First-principles data

SnCdCu2O4 in C2, no. 5; r²SCAN+rVV10 (remark: doubtful: it includes the strain energy of another functional's geometry); E_form -0.87 eV/atom
W2CoLa2Sr2O12 in R-3m, no. 166; SOGGA (remark: doubtful: it includes the strain energy of another functional's geometry); E_form -2.64 eV/atom
HgIrO4 in P2/m, no. 10; PBEsol; E_form -0.40 eV/atom
Cd3Mg2S4Se in I-4m2, no. 119; AM05; E_form -0.89 eV/atom